Formula  Symmetry  Case  Theory  Remark  Surface energy σ [J m⁻²]
Lu2Co12P7  P-6  (11-21) surface  DFT-r2SCAN  -  2.06
NbBe₂  P6₃/mmc  (101̄3) surface  r2SCAN+rVV10  -  2.88
Pr₁₂MgNi₆  Im3̄  (111) surface, spin-unpolarized  DFT-r2SCAN  -  0.94
VCo  Pm-3m  (110) surface  DFT-r2SCAN  -  2.81
ZnIn₂SnO₆  R3  (011̄2) surface  DFT-r2SCAN  -  1.37
Pb₂TeO₅  C2/c  (110) surface  DFT-r2SCAN  -  0.44
Ba₃O₂Cl  C2/m  (201̄) surface  DFT-r2SCAN  -  0.18
Na₂HgS₂  P2₁/c  (100) surface  r2SCAN+rVV10  -  0.28
Nb₉O₂₁(AsO₄)  C2  (111̄) surface  DFT-r2SCAN  -  0.89
Ra₂CuO₂Cl  R3̄m  (101̄4) surface  r2SCAN+U+rVV10  -  0.48
Cd4Te3S  Pmm2  (100) surface  r2SCAN+rVV10  -  0.39
Zr₃TaCo₈  R3m  (022̄1) surface  DFT-r2SCAN  -  2.45
Ca₃Ga₂N₄  C2/c  (100) surface  DFT-r2SCAN  -  1.11
AgScO₂  P6₃/mmc  (202̄1) surface  DFT-r2SCAN  may be polar  1.12
CrB-type SrGe  Cmcm  (010) surface  DFT-r2SCAN  -  0.43
Sc₆Fe₂Al  Immm  (110) surface  DFT-r2SCAN  -  1.34
HfIrGe  Pnma  (112) surface  DFT-r2SCAN  -  1.72
Zr₅MnSb₂  I4/mcm  (100) surface  DFT-r2SCAN  -  1.36
lithium tantalate (LiTaO₃)  R3̄c  (011̄2) surface  DFT-r2SCAN  -  1.29
L10 FePt  P4/mmm  (201) surface  DFT-r2SCAN  -  2.16
In₅Te  P1̄  (010) surface  r2SCAN+rVV10  perhaps lowered by a distortion  0.52
Rb₄HfO₄  P2₁/c  (011) surface  DFT-r2SCAN  -  0.39
beta-molybdenum diboride  R3̄m  (011̄5) surface  r2SCAN+rVV10  -  3.25
Sr₃Pt₄Cd₇  Immm  (012) surface  DFT-r2SCAN  -  0.76